Computed values

r2SCAN on PBEsol geometries gives boron atoms randomly occupying nitrogen lattice sites in titanium nitride (space group Fm-3m, no. 225) (2.9 per 100 lattice sites, or 6% of the N sites) a rough share of the projected density of states at the Fermi level (on Ti) of 89 %, a rough share of the projected density of states at the Fermi level (on N) of 11 % and a rough share of the projected density of states at the Fermi level (on B) of 1 %.
RPBE + harmonic transition-state theory on rescaled r2SCAN geometries and vibrations predicts that phosphorus hopping between interstitial positions in tantalum (space group Im-3m, no. 229) (under 1 bar of P2, as if the solution stayed dilute and no compound formed) (remark: not checked against measurements; beyond the dilute limit, so only a formal value) has a log10 of the permeability in atoms/(m s) (100 °C) of 9.6.